Simulation summary

formula	symmetry	system	functional	remark	result
GaN	-	Fe_{Ga}–Hᵢ, most stable geometry for each charge state	HSE	not checked against measurements	relaxation volume (charge +1, Fermi level at the valence band top) 7.3 Å³; relaxation volume (charge +1, Fermi level at the conduction band bottom) 13.4 Å³; slope of the formation energy with tensile biaxial strain in the (001) plane (charge +1, Fermi level at the valence band top) -162 meV/%; slope of the formation energy with tensile strain under uniaxial stress along [100] (charge +1, Fermi level at the valence band top) -55 meV/%
AlN	-	Ca_{Al}–Ti_{Al}, most stable geometry for each charge state	DD-r2SCAN	not checked against measurements	relaxation volume (charge -1, Fermi level at the valence band top) 17.6 Å³; relaxation volume (charge -1, Fermi level at the conduction band bottom) 10.6 Å³; slope of the formation energy with tensile biaxial strain in the (001) plane (charge -1, Fermi level at the valence band top) -570 meV/%; slope of the formation energy with tensile strain under uniaxial stress along [100] (charge -1, Fermi level at the valence band top, minimum over orientations) -203 meV/%; slope of the formation energy with tensile strain under uniaxial stress along [100] (charge -1, Fermi level at the valence band top, maximum over orientations) -202 meV/%
HfSiO4	I41/amd	La on Hf's site next to Y on Hf's site, in its lowest form at each charge	HSE	not checked against measurements	relaxation volume (charge -1, Fermi level at the valence band top) 26.6 Å³; relaxation volume (charge -1, Fermi level at the conduction band bottom) 22.6 Å³
alpha-quartz GeO₂	P3₁21	Snᵢ, at the lowest point of the migration energy curve	GGA-PBEsol	not checked against measurements	relaxation volume (charge +2, Fermi level at the valence band top) 27.8 Å³; relaxation volume (charge +2, Fermi level at the conduction band bottom) 37.8 Å³
sinoite (N₂OSi₂)	-	B_{Si}–N_{O}, most stable geometry for each charge state	DD-r2SCAN	not checked against measurements	relaxation volume (charge +1, Fermi level at the valence band top) -2.6 Å³; relaxation volume (charge +1, Fermi level at the conduction band bottom) 7.6 Å³
alpha-Al₂O₃	-	Cl_{O}–Zr_{Al}, most stable geometry for each charge state	DD-r2SCAN	not checked against measurements	relaxation volume (charge +1, Fermi level at the valence band top) 22.2 Å³; relaxation volume (charge +1, Fermi level at the conduction band bottom) 30.3 Å³
Si	-	C_{Si}–Zn_{Si}, most stable geometry for each charge state	r²SCAN	-	relaxation volume (charge -2, Fermi level at the valence band top) -23.1 Å³; relaxation volume (charge -2, Fermi level at the conduction band bottom) -17.4 Å³; slope of the formation energy with tensile biaxial strain in the (001) plane (charge -2, Fermi level at the valence band top) 177 meV/%; slope of the formation energy with tensile strain under uniaxial stress along [110] (charge -2, Fermi level at the valence band top, minimum over orientations) 75 meV/%; slope of the formation energy with tensile strain under uniaxial stress along [110] (charge -2, Fermi level at the valence band top, maximum over orientations) 90 meV/%
wurtzite BeO	-	Heᵢ, at the lowest point of the migration energy curve	r²SCAN	not checked against measurements	relaxation volume (charge 0) 4.3 Å³